Simulation summary

Within DFT (PBEsol), Hf3ZrCN3 [Amm2, No. 38] (remark: doubtful: it includes the strain energy of another functional's geometry) is found to have a formation energy from the elements of -1.77 eV/atom.

Ti4Si3Ge [Fmmm, No. 69] was studied in r2SCAN meta-GGA, where its formation energy from the elements equals -0.50 eV/atom.

Within MACE-MPA-0 (machine-learned potential), ZrSnSi2O8 [Pm, No. 6] is found to have a formation energy from the elements of -2.56 eV/atom.

Within PET-OMAD-S (machine-learned potential), TaTiCSi [R3m, No. 160] is found to have a formation energy from the elements of -0.69 eV/atom.

MgMnSeTe [Pm, No. 6] was studied in DFT (PBE) (remark: doubtful: it includes the strain energy of another functional's geometry), where its formation energy from the elements equals -0.64 eV/atom.

PtSn4 [Ccce, No. 68] was studied in LAK (remark: doubtful: it includes the strain energy of another functional's geometry), where its formation energy from the elements equals -0.06 eV/atom.

Within DFT-LDA, InGaAl2S6 [Cm] is found to have a formation energy from the elements of -0.88 eV/atom.

Rb2TaNbO6 [Fm-3m, No. 225] was studied in MACE-MPA-0 (machine-learned potential), where its formation energy from the elements equals -2.61 eV/atom.

Within PET-OMat-S (machine-learned potential), FePtNi6 [Pmm2] is found to have a formation energy from the elements of -0.05 eV/atom.

Within MACE-MPA-0+D3(BJ) (machine-learned potential), SnGe3O7 [C2, No. 5] is found to have a formation energy from the elements of -1.71 eV/atom.

Within r2SCAN meta-GGA, Cd3S2Se [Cm, No. 8] is found to have a formation energy from the elements of -0.78 eV/atom.

Within DFT-LDA, Mn2ZrPbO6 [R3, No. 146] is found to have a formation energy from the elements of -2.28 eV/atom.

Within r2SCAN meta-GGA, Ti2Si3C5 [R3m, No. 160] (remark: doubtful: it includes the strain energy of another functional's geometry) is found to have a formation energy from the elements of -0.25 eV/atom.

Within DFT-LDA, ReSSe [P63mc, No. 186] (remark: doubtful: it includes the strain energy of another functional's geometry) is found to have a formation energy from the elements of -0.31 eV/atom.

Within DFT (PBE), CoNiGeSi [P4mm] is found to have a formation energy from the elements of -0.24 eV/atom.

Within rev-vdW-DF2, Ge2YGaTe5 [R3m, No. 160] is found to have a formation energy from the elements of -0.46 eV/atom.